DFT results

Within transition-state theory on r2SCAN+rVV10 (no better than guessing on published processes), the initial uptake of bis(ethylcyclopentadienyl)ruthenium with no inhibitor on bare TiC(100) versus methylated amorphous SiO2 (a model of SiOCH), with 2.8 Si-CH3 and 1.4 OH per nm² (precursor at 10 Pa) (remark: this method missed its lab check on sticking probabilities; first steps on ideal surfaces, not a film's selectivity; one patch of a glass that a learned potential made; the limits are for a further step that takes 1 s or no time; the slab may have a lower form; this approach missed its lab check on selectivity; uptake on SiOCH may be too high) is found to have a lower limit of log10 of the uptake rate on TiC(100) over that on SiOCH (150 °C) of 6.3, a lower limit of log10 of the uptake rate on TiC(100) over that on SiOCH (250 °C) of 7.5, a lower limit of log10 of the uptake rate on TiC(100) over that on SiOCH (350 °C) of 5.4, a upper limit of log10 of the uptake rate on TiC(100) over that on SiOCH (150 °C) of 18.0, a upper limit of log10 of the uptake rate on TiC(100) over that on SiOCH (250 °C) of 13.7 and a upper limit of log10 of the uptake rate on TiC(100) over that on SiOCH (350 °C) of 10.7.